DFT results

* AuCrS2 (R-3m), neutral Au vacancy, 28-atom cell, from the pure elements: SevenNet-l3i5 (machine-learned potential) formation enthalpy 0.21 eV
* boron nitride (No. 36), neutral vacant boron site, -3% biaxial (101̄0) strain, 32-atom supercell, N-rich conditions: PBEsol formation enthalpy 5.55 eV
* Al4N3P (P-43m), neutral Ar interstitial, 64-atom cell, from the pure elements: optB86b-vdW (remark: doubtful: it includes the strain energy of another functional's geometry) formation enthalpy 0.64 eV
* SrCa2F6 (I4/mmm), neutral Sr vacancy, 36-atom cell, from the pure elements: r2SCAN formation enthalpy 14.96 eV
* ordered GaSe₀.₇₅S₀.₂₅ (No. 156), neutral lithium interstitial, supercell size: 32 atoms, reference: pure elements: LAK (remark: doubtful: it includes the strain energy of another functional's geometry) formation enthalpy 0.33 eV
* SnSi₂O₆ (No. 5), neutral vacant oxygen site (site 3 of 3), supercell size: 36 atoms, reference: pure elements: SCAN (remark: doubtful: it includes the strain energy of another functional's geometry) formation enthalpy 3.89 eV
* lanthanum scandium nitride (LaSc₃N₄) (No. 65), neutral vacant scandium site (site 2 of 2), supercell size: 32 atoms, reference: pure elements: MACE-MPA-0+D3(BJ) (machine-learned potential) formation enthalpy 9.30 eV
* BiSb7 (R3m), neutral Sb vacancy (site 2 of 3), 32-atom cell, Sb-rich: PET-MAD-S 1.6 (machine-learned potential) formation enthalpy 1.53 eV